Crystal & Space group & System & Method & Remark & Result \\
\hline
α-cristobalite SiO$_{2}$(101) at a hydroxyl coverage of 4.9 nm⁻² (one OH per silanol Si) & - & reaction In-O-H* + ZnEt2 → In-O-ZnEt* + C2H6 (next cycle's ligand exchange; following O-H* + InMe3 → O-InMe2* + CH4 and then O-InMe2* + H2O → O-InMe(OH)* + CH4 and then O-InMe(OH)* + H2O → O-In(OH)2* + CH4; the grafted In is bonded to one O and one OH of the surface), simulation box cross-sectional area: 1.63 nm2 & transition-state theory on rev-vdW-DF2//r²SCAN+rVV10 & r2SCAN+rVV10 missed its lab check on barriers; the starting surface has a lower form & log10 of the reaction rate per free site (s⁻¹) from the gas phase at 1 Torr and 100 °C -1.7; log10 of the reaction rate per free site (s⁻¹) from the gas phase at 1 Torr and 200 °C -1.4; log10 of the reaction rate per free site (s⁻¹) from the gas phase at 1 Torr and 300 °C -1.2; log10 of the reaction rate per free site (s⁻¹) from the gas phase at 1 Torr and 400 °C -1.0; log10 k for the surface reaction of the adsorbed reactant (k in s⁻¹, 100 °C) 3.9; log10 k for the surface reaction of the adsorbed reactant (k in s⁻¹, 200 °C) 5.6 \\
zircon (ZrSiO$_{4}$) & - & N at the O position, N↑ − N↓ equivalent to 1 μB at q = +2 and 0 μB at q = +1, higher-lying local minimum at q = +2 & HISS & one charge is never the lowest (negative U); the same atoms are lower as another defect; from an extrapolated curve; such barriers missed their lab check, and real ones can be far lower & classical hole capture barrier at charge +1 from the configuration coordinate diagram 0.00 eV \\
amorphous TiSi$_{2}$O$_{6}$ network & - & one Cl2 molecule, energetically preferred site in one glass model, centered 2.7 Å from the nearest atom of the unperturbed network, closest approach Cl–Ti at 2.76 Å, guest at rest & r²SCAN+rVV10 & a learned potential made the glass; bonds of the glass change; for the intact gas, which may also react with the glass; counted from a lower form of the glass & highest harmonic frequency of the guest (host atoms fixed) 530 cm⁻¹; 2nd highest harmonic normal-mode frequency of the gas species with the glass network fixed 180 cm⁻¹; 3rd highest harmonic frequency of the guest (host atoms fixed) 180 cm⁻¹; 4th highest harmonic frequency of the guest (host atoms fixed) 150 cm⁻¹; 5th highest harmonic frequency of the guest (host atoms fixed) 100 cm⁻¹; 6th highest harmonic frequency of the guest (host atoms fixed) 90 cm⁻¹ \\
elementary step TaI$_{5}$* → TaI$_{4}$* + I* on Al$_{3}$Ta(110) (Al termination) with CH$_{3}$ pre-adsorbed at 7.2 per nm² & - & slab area 1.4 × 10⁻¹⁴ cm² per cell & RPBE//rev-vdW-DF2 & the layer has a lower arrangement that the search missed; the layer rearranges into a higher form than its reference, and a lower one may exist; only an estimate, as no saddle converged; the reactant is unbound in this method, so this means little & barrier height from the adsorbed reactant to the transition state 0.53 eV \\
β-Si$_{3}$N$_{4}$ & - & interstitial Rh, q = 0, S = 1/2, approximately C1 symmetry & r²SCAN on HSE06 geometries & - & summed spin population Σρ(N) 0.15 electrons; summed spin population Σρ(Rh) 0.87 electrons; summed spin population Σρ(Si) -0.01 electrons \\
the reaction Si2H6* → 2 SiH3* on Ru(10-15) precovered with 5.9 Si per nm² & - & 1.35 nm² cell & RPBE//rev-vdW-DF2 & - & reverse activation barrier from the separately adsorbed products 1.70 eV; energy of the activated complex relative to the reactant in the gas phase -1.91 eV \\
Lu-doped InGaZnO$_{4}$ (R3m, 11.1% of Zn sites substituted, 1.4×10²¹ cm⁻³) & - & crystal with separate Ga and Zn layers, neutral dopants in a periodic supercell, undoped r2SCAN lattice parameters, without SOC & LAK on r²SCAN geometries & not checked against measurements & electron Fermi energy (E$_{F}$ − E$_{c}$) with the donors replaced by host atoms and their electrons compensated by jellium 1.312 eV \\
Pt atom dissolved interstitially in amorphous Ti$_{42}$Si$_{8}$N$_{50}$ & - & inserted into the largest voids, then relaxed, average over sites & RPBE on r²SCAN geometries & not checked against measurements; a learned potential made the glass; the glass settled further at some sites & E$_{sol}$ vs. bulk Pt -0.32 eV \\
amorphous 2:1:3 indium-gallium-zinc oxide & - & Ga atom (bonded to 5 O at 1.90 to 2.14 Å), pristine structure from quench run 7 & LAK on r²SCAN geometries & such values missed their lab check; a learned potential made the glass & ⁷¹Ga quadrupole coupling constant (C_Q) 19.7 MHz \\
Si-I & - & interstitial Mn paired with a substitutional Au atom, charge 0, spin 2, about Cs symmetry, nucleus: Si with 3 Si at 2.33 to 2.38 Å, 1 Au at 2.44 Å and 1 Mn at 2.77 Å, 2.77 Å from the atom with the most spin & PBEsol on HSE06 geometries & sensitive to the k-mesh; the isotropic part lacks core polarization & isotropic hyperfine interaction with the ²⁹Si nucleus -5.91 MHz; ²⁹Si anisotropic hyperfine parameter b (with A∥ = a + 2b) -2.76 MHz \\
the aqueous equilibrium [Ce(H2O)9]⁴⁺ + C6H5O7³⁻ ⇌ [Ce(C6H5O7)(H2O)5]⁺ + 4 H2O & - & ligand, in any protonation state: citrate & r²SCAN-D4/SMD//B3LYP-D4 with no outer waters & the same calculation in ωB97M-V/SMD missed its lab check; the method's mean absolute error on like measurements is 10.1 log units & log10 of the complex formation constant at 25 °C 44.8 \\
Cl adsorbed on clean Ta(110), coverage 4.3 nm⁻² & - & removal of one surface atom as Ta(g), periodic surface cell, 0.92 nm² in area & r²SCAN+rVV10 & not checked against measurements; an upper bound & energy of removal at the most favourable site found, using surface ligands where any are needed 9.54 eV \\
orthorhombic TiSi$_{2}$ & Cmcm, no. 63 & interstitial Ta ($\mathrm{Ta_{i}}$) diffusion, setting with a shortest and b longest & optB86b-vdW on r²SCAN geometries & not checked against measurements & migration barrier within the (010) plane 2.00 eV; migration barrier in all three dimensions 3.23 eV; highest saddle-point energy along the Ta diffusion path relative to bulk Ta 6.51 eV; relative energy of the true interstitial configuration, referenced to the most stable configuration with the atom on a host site 0.73 eV; migration barrier for purely interstitial diffusion, without occupying a host lattice site 1.32 eV \\
(10$\bar{1}$0) LaCl$_{3}$ surface & - & reaction La* + 3 Cl* + HBr(g) → La vacancy + LaCl2Br(g) + HCl(g) at a top La atom (originally bonded to 8 Cl), periodic surface cell, 1.96 nm² in area & rev-vdW-DF2//r²SCAN+rVV10 & r2SCAN+rVV10 missed its lab check on which materials etch & energy of the overall reaction per atom removed 4.47 eV \\
BaZrO$_{3}$ perovskite with combined Bi_Ba and K_Ba substitution (1 and 1 per 8 f.u.) & - & lowest-energy configuration found, zero stress, space group Pm, pseudocubic axes with a ≤ b ≤ c & r²SCAN+rVV10 & not checked against measurements & a 4.166 Å; b lattice parameter 4.191 Å; lattice constant c 4.199 Å; V per formula unit 73.31 Å3; average inter-octahedral bond angle at the shared anions 170.7 deg; largest absolute difference between a cell angle and 90° 0.3 deg \\
H$_{2}$O + SiF$_{3}$(SiH$_{2}$OH) → SiH$_{3}$(OH) + SiF$_{3}$(OH) (in water) & - & solutes in molecular (undissociated) form, 1 M in pure water, implicit solvation only & ωB97M-V/SMD//B3LYP-D4 & checked against only a few measurements & ΔG of reaction (25 °C) -129.8 kJ/mol; electronic energy change of the reaction -113.1 kJ/mol \\